Crystal & Case & Theory & Remark & log10 uptake rate on W(110) minus log10 uptake rate on Si3N4 at 250 °C \\
\hline
bare W(110) vs. amorphous Si3N4 (4.3 nm⁻² NH2, 4.3 nm⁻² NH) & initial uptake of MoCl5 after the inhibitor acetylacetone (enol) (100 Pa; a full layer wherever it stays), p_precursor = 10 Pa & transition-state theory on r2SCAN+rVV10 (no better than guessing on published processes) & this method missed its lab check on sticking probabilities; first steps on ideal surfaces, not a film's selectivity; one patch of a glass that a learned potential made; the slab has a lower form; this approach missed its lab check on selectivity; uptake on Si3N4 may be too high; uptake on W(110) is rough & -0.2 \\